| compound | space group | case | functional | remark | result |
|---|---|---|---|---|---|
| BP | F-43m | (100) facet, 18.1 Å thick slab with P- and B-terminated faces, cleaved between planes 1.13 Å apart, relaxed in a (1×1) surface cell | DFT (r2SCAN) | may depend on the slab's thickness; on a k-mesh that may miss the band edges | computed slab band gap including surface states 0.00 eV |
| HF-dosed clean amorphous InGaZnO4, 7.7 HF/nm² | - | recoil ejection of H2O from the surface, outward momentum normal to the surface imparted to the entire H2O moiety, attached via 1 O–Zn bond with its O lying 0.65 Å beneath the topmost atom, 1.16 nm² simulation cell, 0 K | DFT (r2SCAN) | a learned potential made the glass; on a coarse k-mesh that may miss the band edges | computed initial band gap of the slab (before the kick) 2.34 eV |